First-principles data

Calculations on a (110) slab of titanium orthosilicate (TiSiO4) (No. 44) (14.6 Å thick film) with DFT (PBEsol) yield an IP of 6.29 eV. With DFT (PBEsol), we obtain for Sn2HfSiO8 (No. 2) (remark: doubtful: it includes the strain energy of another functional's geometry) a mixing enthalpy with respect to R-3 Sn3SiO8 and R-3 Hf3SiO8 of -3.021 meV per atom. With DFT (PBEsol), we obtain for neutral V_W in CuW (No. 123) (-3% biaxial strain in the (001) plane, 32-atom supercell) an average outward breathing displacement of the defect's nearest neighbours of -0.041 Å and a displacement d_max of the most displaced host atom of 0.119 Å. Calculations on a two-dimensional (2D) nanosheet of Sb2SeTe2 (No. 166) (number of layers: 3) with PBE+D2 (remark: doubtful) yield an IP of 4.54 eV.